SeOI2 [P21/c], at 1 GPa
functional: HSE06+D3(BJ)
calculated minimum vertical band gap: 1.887 eV
hole conductivity effective mass (directional harmonic mean): 1.006 mₑ

SbOI [P4/nmm]
functional: HSE06+D3
calculated minimum vertical band gap: 2.412 eV
median of the energy distribution of optical transitions: 5.245 eV

LiAs3O8 [C2/m], biaxial ε_∥ = -3%, (001) plane
functional: GW (G0W0 from HSE06)
calculated minimum vertical band gap: 5.114 eV

SrCaMg4O6 [C2/m], +0.5% biaxial strain in the (001) plane
functional: DD-RSH-CAM
calculated minimum vertical band gap: 6.518 eV